{"compound": "TiZrMgBaO6", "space_group": "F-43m, #216", "method": "PBEsol", "CBM effective mass [m_e]": 0.35}
{"compound": "Mo2SSe2Te", "space_group": "P3m1", "system": "at 8 GPa", "method": "PBE+D3(BJ)", "a-axis lattice constant [Å]": 3.217, "cell length c [Å]": 12.13, "mass per unit volume [g/cm³]": 7.781, "average nearest-neighbour interatomic distance [Å]": 2.492, "shortest Te–neighbor distance in the first coordination shell [Å]": 2.671, "first-shell Te bond distance (max.) [Å]": 2.671}
{"compound": "MgTe", "space_group": "P6_3mc, #186", "system": "uniaxial strain ε = +1% along [11-20]", "lab value": "unstrained MgTe (wurtzite, P63mc): density 3.85 g/cm³", "method": "PBEsol", "a-axis lattice constant [Å]": 4.554, "cell length c [Å]": 14.81, "mass per unit volume [g/cm³]": 3.766, "average nearest-neighbour interatomic distance [Å]": 2.789, "shortest Mg–neighbor distance in the first coordination shell [Å]": 2.787, "first-shell Mg bond distance (max.) [Å]": 2.796}
{"compound": "SnC7", "space_group": "P-43m, #215", "method": "revPBE", "reciprocal of the direction-averaged inverse hole effective mass [m_e]": 0.369}
{"compound": "Ti4MoZr3Si8", "space_group": "Pmm2, #25", "method": "revPBE", "electronic DOS in a window of about ±0.4 eV centered on the Fermi energy [states/eV per atom]": 0.618}
{"compound": "Pd5Pt5Ba2", "space_group": "Cmmm, #65", "system": "-1.5% (001) biaxial strain", "method": "LDA", "electronic DOS in a window of about ±0.4 eV centered on the Fermi energy [states/eV per atom]": 0.725}
{"compound": "CdSiCS", "space_group": "P3m1, #156", "method": "PBEsol", "computed direct band gap [eV]": 0.756}
{"compound": "CdZnGa4O8", "space_group": "F-43m", "system": "+1.2% uniaxial strain along [110]", "method": "HSE06@PBE", "computed direct band gap [eV]": 3.545}